Compound; Case; Theory; Remark; Transition level above valence band of amorphous Al2O3 (+2/0) [eV]
V_O defect in the interface region of a-Al2O3 on a-SiO2; z = 2.1 Å into amorphous Al2O3, with z = 0 at interface 1; TASK; "one site in one model; an unsure charge correction; a lower structure may be missing; the same calculation in HSE06 missed its lab check"; 3.24